Computed values

HSE06 run on Mg2PdAu6 (space group C2/m), substitutional Pb impurity at the Mg site, 1 in 8 finished: DOS near EF (about ±0.4 eV) = 0.245 states/eV per atom
PBEsol+DMFT run on CoNiAs(1 1 0) (space group F-43m), 3.8 Å film finished: max. long-lived d moment (PM state) = 0.830 μ_B, largest instantaneous d-shell magnetic moment = 1.544 μ_B
r2SCAN+rVV10 run on Hf5Se7Te3 (space group Cm), neutral native Te interstitial, 30-atom cell, from the pure elements finished: E_f = 2.3 eV
r2SCANh run on PbVAsO6 (space group P312), neutral Li interstitial, 27-atom cell finished: total spin moment per cell = 1 μ_B, maximum local spin moment = 0.381 μ_B
optB88-vdW run on LiSn7Se8 (space group I4/mmm), far pair finished: theoretical energy separation between the highest filled and lowest empty states = 0.000 eV
r2SCAN run on Li2H4O2BrI (space group Pmm2), substitutional N impurity at the O site (site 1 of 2), 1 in 8 finished: substitution energy E_sub = 4.4 eV
r2SCAN+SOC run on Y2HfP3 (space group P-3m1), neutral He interstitial, 24-atom cell finished: DOS near EF (about ±0.4 eV) = 0.232 states/eV per atom
PBEsol run on Au3AgBi2In2 (space group Pmmm) finished: length of lattice vector a = 4.625 angstrom, b-axis lattice constant = 4.678 angstrom, c-axis length = 8.002 angstrom, density ρ = 12.92 g/cm³, mean nearest-neighbour distance = 3.048 angstrom, average distance between Ag and its 12 nearest neighbours = 3.150 angstrom
vdW-DF-C09 run on YTi2Co3(1 1 0) (space group P4/mmm), 6.3 Å film (remark: doubtful) finished: DOS near EF (about ±0.2 eV) = 0.999 states/eV per atom
HSE06 run on Mg5Zn3O8 (space group P2/m), Li substituting for Mg (site 2 of 3), 1 in 10 (remark: doubtful: it includes the strain energy of another functional's geometry) finished: substitution energy E_sub = 4.2 eV
r2SCAN+SOC run on In2NAs(1 1 0) (space group Pmc21), 6.7 Å film (remark: doubtful: it includes the strain energy of another functional's geometry) finished: surface formation energy = 0.6 J m-2
r2SCAN+SOC run on Sr2CaBN3 (space group P4/mmm) (remark: doubtful) finished: hole effective mass (harmonic mean over directions) = 0.705 mₑ